1. ZrF₄(g) + 4 SiH₄(g) → ZrSi₂(s) + 2 SiF₂(g) + 8 H₂(g): rev-vdW-DF2 (remark: this method missed its lab check, putting depositions too far uphill) ΔEel for the reaction 1.76 eV, ΔG_rxn (200 °C, each gas at 1 bar) -1.22 eV, ΔG_rxn (300 °C, each gas at 1 bar) -1.78 eV, ΔG_rxn (400 °C, each gas at 1 bar) -2.36 eV
2. cubic La₂O₃ (space group Ia3̄), Au interstitial: r²SCAN (remark: this charge state isn't settled) Q_Bader(Au), q = +5 1.46 e, Q_Bader(Au), q = +4 1.06 e, Q_Bader(Au), q = -2 -0.69 e, Q_Bader(Au), q = -3 -0.70 e
3. adsorbed CH₂NH₂ on Al/Ru-terminated RuAl(110): rev-vdW-DF2 shortest C–Ru bond length between adsorbate and surface 2.14 Å, shortest N–Ru bond length between adsorbate and surface 2.18 Å, carbon–hydrogen bond length in the adsorbate 1.10 Å, carbon–nitrogen bond length in the adsorbate 1.48 Å, nitrogen–hydrogen bond length in the adsorbate 1.02 Å
4. substitutional Cl on the Si site at the Si-terminated NiSi₂(111)/Ta-terminated WC-type TaN(0001) coincidence interface, A = 0.88 nm² per solute, coincidence lattice of 7:12 surface meshes, azimuthal rotation 10.9°, TaN strained by -1% and -1%: r²SCAN (remark: this method missed its lab check; an idealized interface, with no sites tried inside the TaN; the host has moments that may be an artifact; the conductor would break within itself first) change in Griffith work of interfacial separation per solute atom (Rice-Wang, negative if embrittling), solute on the TaN fracture surface -4.39 eV, change in work of separation per unit area, solute on the TaN fracture surface -0.80 J/m2
5. amorphous multicomponent oxide with In, Ga and Zn cations in a mole ratio of 10:1:1, O atom (bonded to 3 In and 1 Zn; 3.27 Å from the defect) at an O vacancy holding two H (charge +2; as one H on metal and a hydroxyl; the missing O was bonded to 2 Ga and 1 Zn; nearest metals Ga at 1.8 Å, Zn at 1.9 Å, Ga at 2.8 Å, Ga at 3.2 Å and In at 3.5 Å): r²SCAN (remark: not checked against measurements; a learned potential made the glass; without the cell's charged background, about 0.2 eV higher per unit of positive charge; with the core hole its sign may differ) initial-state chemical shift of the O 1s binding energy from its mean in the defect-free film 0.42 eV, O 1s binding energy shift without final-state effects, relative to the same atom in the absence of the defect 0.03 eV
6. gaseous Si(iBu)F3, name: trifluoro(isobutyl)silane: G0W0@ωB97X-D3(BJ)//ωB97X-D3(BJ) (remark: not checked against measurements) binding energy of occupied level 18, counted from the highest, with levels of like energy grouped 22.8 eV, binding energy of occupied level 19, counted from the highest, with levels of like energy grouped 26.0 eV, binding energy of occupied level 20, counted from the highest, with levels of like energy grouped 37.5 eV, binding energy of occupied level 21, counted from the highest, with levels of like energy grouped 38.3 eV
7. V_O near the a-ZrO₂/a-SiO₂ interface, site in the amorphous SiO₂ film, 4.1 Å off interface 2, CN = 2 (Si): HISS (remark: one site in one model; a metastable level in HSE06; the same calculation in HSE06 missed its lab check) E(+1/0) − EV, with EV of amorphous ZrO₂ 1.81 eV
8. wet-etch scission of the Si-N bond in the silicon oxynitride cluster Si(OSiH₃)(NH₂)₂-NHSiH₃ by 2 × HF, reactants plus 3 explicit H2O, preformed etchant complex conc. 1 M, associative mechanism: ωB97M-V/SMD//B3LYP-D4 (remark: this method missed its lab check) ΔG of the reactant complex vs. separated reactants (25 °C) -3.2 kJ/mol, G_rel of the 1st TS (forming Si–F bond, 25 °C, zero at separated reactants) 5.5 kJ/mol, ΔG for forming the first intermediate, an adduct, from the separate reactants at 25 °C -43.2 kJ/mol, ΔG(separated reactants → TS2) at 25 °C with 2 H transfers in TS2 -37.5 kJ/mol, ΔG of the second intermediate vs. separated reactants (adduct, 25 °C) -62.9 kJ/mol, Gibbs free energy of TS3 (Si-O bond formation) relative to the separated reactants at 25 °C -38.9 kJ/mol
9. YAG (Y₃Al₅O₁₂) (space group Ia3̄d), Fe-on-Y substitution: r2SCAN with HSE06 band edges (remark: such peaks were too low in GaN; this method missed its lab check on levels) Eem (radiative h⁺ capture, initial charge -1) 2.51 eV
10. amorphous InZnO_x (In/Zn = 1/3), Zn atom (bonded to 4 O; 2.73 Å from the defect) at an O vacancy holding one H (charge -1; as H on metal; the missing O was bonded to 2 In and 1 Zn; nearest metals Zn at 1.9 Å, In at 2.1 Å, In at 2.2 Å, Zn at 2.6 Å and Zn at 2.9 Å): LAK on r2SCAN geometries (remark: such values missed their lab check; a learned potential made the glass; it may ionize in a larger cell; metals trap two of the electrons, and in HSE06 such forms are almost never as stable as charge +1) C_Q (e²qQ/h) of ⁶⁷Zn -24.3 MHz
11. rutile SnO₂, Mn-on-Sn substitution, spin magnetic moments of 3 and 4 μB in charge states 0 and -1, respectively: HISS (remark: such values missed their lab check) vertical emission energy for radiative electron capture at charge state 0 0.25 eV, optical ionization energy (vertical) for electron detrapping from charge -1 2.71 eV, vertical transition energy for radiative hole capture, initial charge state -1 1.34 eV, vertical optical ionization energy, hole to the valence band, initial charge state 0 3.80 eV
12. m-Hf₀.₅Zr₀.₅O₂ (110) slab in vacuum (P21/c, 8 cation layers), Hf and Zr planes interleaved one by one, top and bottom faces each gaining 1 O as peroxide per 38 Å² cell: one-shot HSE06 on r2SCAN+rVV10 orbitals and geometries (remark: this method missed its lab check; the k-mesh can miss a band edge) ionization energy from the bulk VBM at the surface with the higher vacuum level 7.37 eV, ionisation energy I from bulk Ev at the face with lower E_vac 7.28 eV